{"compound": "abstraction reaction VOCl₃ + H → VOCl₂ + HCl in the gas phase", "method": "r2SCAN-D4//ωB97X-D3(BJ)", "remark": "the same calculation in ωB97M-V missed its lab check on transition metals' reaction enthalpies", "enthalpy change from reactants to products at 298 K [kJ/mol]": -73.5}
{"compound": "gas-phase reaction Ti(OtBu)4 + HF → TiF(OtBu)3 + tBuOH", "method": "ωB97M-V//PBE0-D3(BJ)", "remark": "not checked against measurements; the reactants first form a complex; the barrier from the reactants' complex may be much higher", "enthalpy of activation, ΔH‡, at T = 298 K for a single step, with separated reactants as the zero of enthalpy [kJ/mol]": -24.7, "ΔG^‡ at 298 K, 1 bar for one step, referenced to isolated reactants [kJ/mol]": 24, "ΔG^‡ at 500 K, 1 bar for one step, referenced to isolated reactants [kJ/mol]": 58, "ΔG^‡ at 700 K, 1 bar for one step, referenced to isolated reactants [kJ/mol]": 91}
{"compound": "W 2-atom cluster on dimerized Ge(100)-(2×1) carrying a single H on every dimer atom", "system": "lowest-energy isomer located, incl. any surface reaction", "method": "HSE06+D3(BJ)//r2SCAN+rVV10", "remark": "the same calculation in r2SCAN+rVV10 missed its lab check; it reacts with the surface, and a lower structure may well be missing", "E_b = [n E_adatom/slab − E_cluster/slab − (n − 1) E_slab]/n [eV]": 1.41, "binding energy per atom relative to free atoms (positive = bound) [eV]": 5.52}
{"compound": "monoclinic (P21/c) HfO2 with Sn on 6.25% of the cation sites", "system": "clamped to the polar phase's (111) plane at -2% biaxial strain, in its own lowest orientation, one quasi-random Hf30Sn2O64 cell", "method": "r2SCAN+rVV10", "remark": "the monoclinic phase is strongly distorted", "average transverse effective charge Z*_T of Sn [e]": 4.42, "average transverse effective charge Z*_T of Hf [e]": 5.16, "average transverse effective charge Z*_T of O [e]": -2.56}
{"compound": "Si(110), with one H on each top Si atom", "system": "reaction Si-H* + SiHCl3 → Si-Cl* + SiH2Cl2, 1.25 nm² cell, gas at 10 Pa", "method": "transition-state theory on HSE06-D3(BJ)//r2SCAN+rVV10", "remark": "r2SCAN+rVV10 missed its lab check on sticking probabilities", "Arrhenius activation energy of the reaction from the adsorbed state at 250 °C [eV]": 1.86, "base-10 logarithm of the unimolecular rate constant from the adsorbed state in s⁻¹ at 250 °C": -6.1, "log10 of the reverse rate constant in s⁻¹ at 250 °C": -6.8, "log10 of the reaction probability at 250 °C": -19.1}
{"compound": "gaseous AlBr3(py)⁺", "system": "doublet, cation of: tribromo(pyridine)aluminium", "method": "ωB97X-D3(BJ)", "zero-point vibrational energy (ZPVE) [eV]": 2.620}
{"compound": "single Mo adatom on Ta(110) with 0.25 ML Mg substituted into the top layer", "method": "r2SCAN+rVV10", "remark": "this method missed its lab check on metal adatoms; the adatom is metastable, as it's lower once it enters or rearranges the surface; the added element's arrangement is assumed", "adsorption energy relative to the free atom (negative = bound) [eV]": -4.633}
{"compound": "dissociative attachment of a free electron to COI₂ (gas phase, products CI₂⁻ and O)", "method": "B2GP-PLYP-D3(BJ)//ωB97X-D3(BJ)", "remark": "not checked against measurements", "thermodynamic threshold (T = 0 K) [eV]": 5.14}
{"compound": "gas-phase ligand exchange TiCpCl3 + Al(CH3)3 → Ti(CH3)CpCl2 + Al(CH3)2Cl", "method": "ωB97X-D3(BJ)", "singlet TS entropy with respect to the isolated reactants (step 2 of 2, 298 K, 1 bar) [J/(mol K)]": -210.5, "zero-point part of the activation enthalpy with respect to the separated reactants in step 2 of the 2-step singlet mechanism [kJ/mol]": 7.4}
{"compound": "a single Rh adatom on Cu(100)", "system": "unreacted with the surface", "method": "r2SCAN+rVV10", "remark": "this method missed its lab check", "atomic binding energy to the surface, referenced to the atom in vacuum (positive if bound) [eV]": 4.10}
{"compound": "amorphous InGaZnO₄ with a surface OH density of 6.9 nm⁻²", "system": "surface Ga atom (bonded to 5 O; 4.4 Å below the adsorbate-free surface's top heavy atom) beside reacted GaCl3 (split into Cl2Ga (on O) and Cl (on Zn)), adsorbed at an areal density of 0.86/nm²", "method": "HSE06 ΔSCF on r2SCAN+rVV10 geometries", "remark": "its lab check passed, but had no case like this; one small patch, and a learned potential made the glass; the surface is metastable, as it has a lower form; its calibration, in a metal, may not carry over; other products may be lower", "Ga 2p3/2 core-electron binding energy (CEBE) from the adsorbate-free substrate's vacuum level on a scale anchored to one measured line [eV]": 1122.06}
{"compound": "wurtzite-structured Al₀.₇₅Sc₀.₂₅N(0001) thin film with zirconium-terminated ZrB₂(0001) top and bottom electrodes shorted together", "system": "8 cation layers thick, ordered alloy with zigzag minority-cation chains, AlB₂-type ZrB₂ strained to match the film, abrupt interfaces, single domain", "method": "r2SCAN+rVV10", "remark": "not checked against measurements", "strain normal to the interface at the film's mid-thickness, taking bulk with the same in-plane lattice as zero [%]": 0.8, "bulk-averaged out-of-plane polar cation–anion offset Δz_bulk [Å]": 0.55}
{"compound": "Ir adatom on free-standing graphene with a 21.8° tilt grain boundary of pentagon-heptagon pairs", "method": "RPBE on r2SCAN+rVV10 geometries", "remark": "not checked against measurements", "permeation barrier across the sheet, referenced to the landing site [eV]": 3.37}
{"compound": "amorphous SiO₂ with a surface OH density of 4.1 nm⁻²", "system": "Hf atom (bonded to 4 Cl, and to 2 O of the surface) of intact adsorbed HfCl4, adsorbed at an areal density of 0.69/nm²", "method": "PBEsol ΔSCF on r2SCAN+rVV10 geometries", "remark": "its lab check passed, but had no case like this; one small patch, and a learned potential made the glass; the surface is metastable, as it has a lower form; its calibration, in a metal, may not carry over; less sure for a transition metal in a compound", "Hf 4f7/2 core-electron binding energy (CEBE) from the adsorbate-free substrate's vacuum level on a scale anchored to one measured line [eV]": 22.53}
{"compound": "H atom transfer from adsorbed AlHBr₂ to the Al-terminated Al₃Ta(110) surface, leaving AlBr₂*", "method": "optB88-vdW//rev-vdW-DF2", "remark": "this method puts whole depositions too far uphill", "energy of reaction with all species adsorbed separately [eV]": 0.70}
{"compound": "OH-terminated amorphous HfO₂ (6.7 OH nm⁻²)", "system": "reaction O-H* + Hf(MeCp)2Me(OMe) → O-Hf(MeCp)2(OMe)* + CH4 (Hf(MeCp)2Me(OMe) = methoxo(methyl)bis(methylcyclopentadienyl)hafnium) at a full inhibitor layer of bis(dimethylamino)dimethylsilane (bound by SiMe2(NMe2)2 + H* → SiC4H12N* + C2H7N; 1.7 per nm²), surface cell area 1.19 nm²", "method": "optB88-vdW//r2SCAN+rVV10", "remark": "not checked against measurements; a surface atom is drawn up, over an unknown barrier; an unconfirmed saddle; one patch of a glass that a learned potential made", "transition-state energy referenced to the reactants at infinite separation [eV]": 1.11, "activation energy E_a referenced to the adsorbed state [eV]": 2.09, "shift of the transition-state energy by the inhibitor, inhibited less uninhibited surface, each at its best site [eV]": 1.76}